Calculated properties

Calculations on MoWP2O8F2 (No. 2) with DFT (PBEsol) (remark: doubtful) yield a magnetic moment of 0.1 μB/atom.
Calculations on Pt2Ni2Cu3Ru (No. 107) with DFT (PBEsol) yield a magnetic moment of 0.1 μB/atom.
With DFT (r2SCAN), we obtain for MgCe (No. 221) (remark: doubtful) a magnetic moment of 0.5 μB/atom.
Calculations on Ir3CoSi2 (No. 26) with DFT (PBEsol) yield a magnetic moment of 0.1 μB/atom.
Calculations on the (0001) surface of MnPt2Ni9 (P-3m1) (6.2 Å film) with PBEsol+SOC yield a magnetic moment of 0.8 μB/atom.
With hybrid DFT (HSE06), we obtain for Cr2HfVN4 (No. 160) a magnetic moment of 0.9 μB/atom.
Calculations on the (10-11) surface plane of ilmenite-type sodium manganese trichloride (16.2 Å film) with HSE12s yield a magnetic moment of 1.0 μB/atom.
With vdW-DF-C09, we obtain for the (110) surface plane of MoMn2Al (No. 123) (6.2 Å film) (remark: doubtful) a magnetic moment of 0.6 μB/atom.
Calculations on the (010) surface plane of CuGeO3 (copper germanate) (No. 14) (10.1 Å film) with r2SCAN+D3(BJ) yield a magnetic moment of 0.2 μB/atom.
Calculations on MnPtFe10 (No. 1) with DFT (r2SCAN) yield a magnetic moment of 2.5 μB/atom.
Calculations on a slab cut parallel to the (101) plane of Fe4CoSi (about 11 Å thick (on the ordered crystal's own axes)) with DFT (r2SCAN) yield a magnetic moment of 2.0 μB/atom.
With TM, we obtain for PuZnGa (Imma) a magnetic moment of 1.8 μB/atom.